ordered In0.25Al0.75As (P-43m, no. 215), gold-for-aluminum substitution (Au_Al), atomically ordered alloy; DD-RSH-CAM; PL FWHM (300 K, hole capture, initial charge -2): 0.23 eV
SiGe (space group F-43m) doped with 7.3×10²⁰ cm⁻³ Be occupying 3.12% of the Si sublattice, non-SOC calculation, ordered alloy host at its undoped r2SCAN lattice constants, periodic neutral impurity array; LAK on r2SCAN geometries (remark: not checked against measurements); hole–dopant scattering potential (rms matrix element × cell volume) for states 0.57 Å⁻¹ apart and 0.34 eV from the band edge: 97 eV Å³